At the r²SCAN+rVV10 level, tetragonal AgCr<sub>2</sub>BiCl<sub>8</sub> (I422, #97) (remark: not the ground state; doubtful) shows a m<sub>h</sub>* (harmonic average over directions) of 3.962 m_e. At the HSEsol level, tetragonal TiCu<sub>2</sub>Sn (P4/mmm, #123) shows a DOS near E<sub>F</sub> (about ±0.2 eV) of 0.489 states/eV per atom and an average Fermi velocity of 4.577 10⁵ m/s. According to PBEsol+D3(BJ), AlBP2 (P3m1) (+2% uniaxial strain along [11-20]) (remark: doubtful: the gap is so narrow that the bands may be crossed or inverted) has a calculated minimum vertical band gap of 1.075 eV. At the r²SCAN level, monoclinic Sn<sub>2</sub>HfGeAs<sub>4</sub> (Cm, #8) shows a m<sub>h</sub>* (harmonic average over directions) of 0.701 m_e.